Simulation summary

an O vacancy with added 2 H near the interface of amorphous Al2O3 on amorphous SiO2, 0.5 Å into the amorphous SiO2 from interface 1 | DFT-r2SCAN (remark: one site in one model; a lower state of another sort isn't counted; the passivant doesn't stay bonded at the defect; includes a wider rearrangement of the stack; an unsure charge correction; not checked against measurements) | E<sub>bind</sub> (>0 if bound) with respect to 2 separate H_i at 4.3 Å inside a-SiO<sub>2</sub>, E<sub>F</sub> at the a-Al<sub>2</sub>O<sub>3</sub> valence-band maximum: 0.07 eV